- Co4NiPt (P-6, hexagonal), transition: Curie: PBE linear response, Monte Carlo Curie point from linear-response theory 1499 K
- Mn2Se3 (P-3m1, trigonal), transition: Curie: r2SCAN linear response, Monte Carlo Curie point from linear-response theory 690 K
- Mn3Rh4Bi (R-3m, rhombohedral), transition: Curie: r2SCAN linear response, Monte Carlo Curie point from linear-response theory 612 K
- tetrataenite (FeNi), transition: Curie: PBE linear response, Monte Carlo Curie point from linear-response theory 1126 K; vs expt.: FeNi (Fm-3m): Curie temperature = 770 K (disordered alloy)
- rutile chromium dioxide (P42/mnm, tetragonal), transition: Curie: r2SCAN linear response, Monte Carlo Curie point from linear-response theory 796 K; vs expt.: Curie temperature = 396 K (tetragonal)
- Fe3Pt (P4/mbm, tetragonal), transition: Curie: PBE linear response, Monte Carlo Curie point from linear-response theory 618 K; vs expt.: Fe3Pt (L1_2 (Cu3Au type), ordered, Pm-3m): Curie temperature = 470 K
- Zn3Ni3Co2Se8 (P-4, tetragonal), transition: Curie: r2SCAN linear response, Monte Carlo Curie point from linear-response theory 338 K
- Cu2FeO4 (I41/amd, tetragonal), transition: Curie: PBE linear response, Monte Carlo Curie point from linear-response theory 1060 K
- Li4Cr3MoO8 (R-3m), transition: Curie: r2SCAN linear response, Monte Carlo Curie point from linear-response theory 282 K
- Heusler Co2FeGe, transition: Curie: r2SCAN linear response, Monte Carlo Curie point from linear-response theory 1519 K; vs expt.: Curie temperature = 981 K (L2_1)
- KBaFe2O6 (P4/mmm), transition: Curie: r2SCAN linear response, Monte Carlo Curie point from linear-response theory 720 K
- NiMn2FeO6 (R3, rhombohedral), transition: Curie: r2SCAN linear response, Monte Carlo Curie point from linear-response theory 524 K
- TiVF6 (R-3, rhombohedral), transition: Curie: r2SCAN linear response, Monte Carlo Curie point from linear-response theory 225 K
- NaV2Br6 (Fdd2, orthorhombic), transition: Curie: PBE+U linear response, Monte Carlo Curie point from linear-response theory 48 K
- CuFeF6 (R-3, rhombohedral), transition: Curie: PBE+U linear response, Monte Carlo Curie point from linear-response theory 557 K
- FePdF5 (P-1, triclinic), transition: Curie: r2SCAN linear response, Monte Carlo Curie point from linear-response theory 378 K
- XA-type Fe2CoSi, transition: Curie: r2SCAN linear response, Monte Carlo Curie point from linear-response theory 1101 K
- inverse spinel nickel ferrite (Imma, orthorhombic), transition: Curie: r2SCAN linear response, Monte Carlo Curie point from linear-response theory 878 K; vs expt.: NiFe2O4 (trevorite, Fd-3m): Curie temperature = 585 °C, or 858 K
- VMnRh2 (Fm-3m, cubic), transition: Curie: PBE linear response, Monte Carlo Curie point from linear-response theory 327 K
- Ni2ScRuO6 (R3, rhombohedral), transition: Curie: r2SCAN linear response, Monte Carlo Curie point from linear-response theory 466 K
- K2Mn5O10 (C2/m, monoclinic), transition: Curie: PBE+U linear response, Monte Carlo Curie point from linear-response theory 166 K
- Eu3Cu2P2N (R-3m, rhombohedral), transition: Curie: the spins' linear response (PBE+U, then classical Monte Carlo) Curie point from linear-response theory 128 K
- MnNiGe (P4/nmm, tetragonal), transition: Curie: PBE linear response, Monte Carlo Curie point from linear-response theory 806 K
- Co9H (I4/mmm, tetragonal), transition: Curie: PBE linear response, Monte Carlo Curie point from linear-response theory 1379 K